Simulation summary

a Se vacancy near the interface of amorphous Al2O3 on monolayer WSe2, 1.5 Å into the monolayer WSe2 from interface 2, at a site bonded to 3 W | HSE06+D3(BJ) (remark: one site in one model; this method missed its lab check) | Fermi-contact term A_iso for W-183, atom of highest spin density, q = -1: -16.7 MHz